First-principles data

According to RPBE//rev-vdW-DF2, H loss from cyclo[C(O)CCHCHCHCH]* to the surface, giving cyclo[C(O)CCCHCHCH]* + H*, on Ir(100) (remark: not checked against measurements) has a ΔE_r (each adsorbed species calculated separately) of -0.15 eV. At the RPBE//rev-vdW-DF2 level, the reaction NiCp(NO)* + H* → Ni(NO)* + CpH* on Al-terminated NiAl(100) (remark: this method puts whole depositions too far uphill; an adsorbate's ring lies on the surface, and has nearly left its metal) shows a ΔE_r (each adsorbed species calculated separately) of -0.73 eV. At the r2SCAN+rVV10//rev-vdW-DF2 level, the surface reaction Rh(CH2CHCH2)2(CH2CHCH)_ads → Rh(CH2CHCH2)2_ads + CH2CHCH_ads over Rh(100) (remark: this method puts whole depositions too far uphill; a bond is so stretched that an adsorbate may be little more than its pieces) shows a ΔE_r (each adsorbed species calculated separately) of -0.47 eV.